| Compound | Space group | Theory | Remark | Highest-frequency Γ mode without LO–TO splitting [cm-1] |
|---|---|---|---|---|
| tetragonal YRhGe3 | I4mm | HSE06 hybrid DFT | without LO-TO splitting | 281 |